crystal & symmetry & functional & volume [Å³ per atom] \\
\hline
Fe2Mg2Y5 & #64 & DFT (r2SCAN) & 26 \\